Computed values

MoGa31Sb24As8 (space group Cm) by r2SCAN+rVV10 (remark: the magnetic order is undecided) -> net moment 0.00 μB per atom